a Ti vacancy in a stack of monoclinic HfO2(010) between TiN(001) electrodes with 3.7 more O per nm² (in the electrode's outer plane at interface 1, at a site bonded to 5 N + 1 O, 9.4×10¹³ per cm²) was studied in HSE06 (remark: one site in one model; only its sign was checked against measurements), where its shift of the electron barrier (positive if the effective work function rises) equals -0.02 eV.